Simulation summary

Task: estimate the WC result for a PdRu5Zr6(001) slab (space group Immm) (film thickness 13.8 Å).
Answer: theoretical E_gap 0.0 eV

Task: estimate the DFT-HSE06 result for the (110) surface of Sc3RuAg2 (space group P4/mmm) (9.2 Å film).
Answer: theoretical E_gap 0.0 eV

Q: What does DFT-HSE06 give for a CrW2(101) slab (space group I4/mmm) (film thickness 11.6 Å)?
A: The theoretical E_gap is 0.0 eV.

Q: What does N12 give for AgGd2Zn (space group P4/mmm)?
A: The theoretical E_gap is 0.0 eV.